First-principles data

Calculations on the (104) surface of Cs2In7Sb (P-4m2) with r2SCAN+rVV10 yield a surface energy of 0.56 J m⁻². With r2SCAN meta-GGA, we obtain for the (103) surface of ErRh2Si2 (I4/mmm) a surface energy of 1.77 J m⁻². With r2SCAN+rVV10, we obtain for a (112) slab of In$_2$PbTe (indium lead telluride) (I$\bar{4}$2d) a surface energy of 0.46 J m⁻². Calculations on a (101)-oriented Te$_2$O$_5$ surface (P2$_1$) with r2SCAN+rVV10 yield a surface energy of 0.85 J m⁻². Calculations on the (11-21) surface of Ca2Au6Si3 (P-62m) with r2SCAN meta-GGA yield a surface energy of 0.92 J m⁻². With r2SCAN meta-GGA, we obtain for a (102) slab of Ru$_3$Si (ruthenium silicide) (P4/mmm) a surface energy of 2.23 J m⁻². Calculations on a (331)-oriented ordered Zr$_{0.5}$Ti$_{0.5}$W$_2$ surface (F$\bar{4}$3m) with r2SCAN meta-GGA yield a surface energy of 3.25 J m⁻². Calculations on a (201) slab of SrPd$_2$Sb$_2$ (strontium palladium antimonide) (P4/nmm) with r2SCAN meta-GGA yield a surface energy of 0.77 J m⁻². With r2SCAN meta-GGA, we obtain for a (170) slab of TiWB$_3$ (titanium tungsten boride) (Cmcm) a surface energy of 2.79 J m⁻². With r2SCAN meta-GGA, we obtain for a (101)-oriented Cu$_2$ZnSiTe$_2$Se$_2$ surface (C2) a surface energy of 0.40 J m⁻². With r2SCAN meta-GGA, we obtain for the (20-1) surface of ZrFe3Si2 (C2/m) a surface energy of 2.15 J m⁻². With r2SCAN meta-GGA, we obtain for the (001) surface of La3Cu2In3 (Cmcm) a surface energy of 0.83 J m⁻². With r2SCAN+rVV10, we obtain for a (112) slab of RhZn$_6$ intermetallic (C2/c) a surface energy of 1.37 J m⁻². With r2SCAN meta-GGA, we obtain for the (101) surface of BaNb8O14 (Pbam) a surface energy of 1.49 J m⁻². Calculations on a (101) slab of ZnZrNb$_2$O$_8$ (zinc zirconium niobium oxide) (P2) with r2SCAN meta-GGA yield a surface energy of 1.29 J m⁻². Calculations on a (11$\bar{1}$)-oriented double perovskite Ca$_2$ScSbO$_6$ surface with r2SCAN meta-GGA yield a surface energy of 1.42 J m⁻². Calculations on the (010) surface of Sr2Ni5Zn5 (Cmmm) (no spin) with r2SCAN meta-GGA yield a surface energy of 1.18 J m⁻². Calculations on the (021) surface of BeSiSbP (Cc) with r2SCAN meta-GGA (remark: may be polar) yield a surface energy of 1.00 J m⁻². With r2SCAN+rVV10, we obtain for the (110) surface of CuCdGaS3 (C2221) a surface energy of 0.66 J m⁻². Calculations on a (210) slab of CaYO(BO$_3$) (Pnma) with r2SCAN meta-GGA yield a surface energy of 0.74 J m⁻². With r2SCAN meta-GGA, we obtain for a (123) slab of wulfenite (PbMoO$_4$) a surface energy of 0.33 J m⁻². Calculations on a (0001) slab of Cd$_4$Ta$_2$O$_9$ (cadmium tantalum oxide) (P$\bar{3}$c1) with r2SCAN meta-GGA yield a surface energy of 0.75 J m⁻². Calculations on a (11$\bar{2}$2) slab of Zr$_5$GaSn$_3$ intermetallic (P6$_3$/mcm) with r2SCAN meta-GGA yield a surface energy of 1.62 J m⁻². With r2SCAN+rVV10, we obtain for a (011)-oriented Li$_2$(OH)I surface (Pnma) a surface energy of 0.33 J m⁻².